DFT results

crystal & space group & functional & remark & energy of mixing from Cd4ZnS4Te and Cd4ZnSe4Te in the Imm2 structure [meV/atom] \\
\hline
ordered Cd$_{0.8}$Zn$_{0.2}$Se$_{0.1}$S$_{0.7}$Te$_{0.2}$ & #5 & hybrid DFT (HSE06) & doubtful: it includes the strain energy of another functional's geometry & 0.959 \\
ordered Cd$_{0.8}$Zn$_{0.2}$Se$_{0.6}$S$_{0.2}$Te$_{0.2}$ & #5 & DFT (r2SCAN) & - & 1.866 \\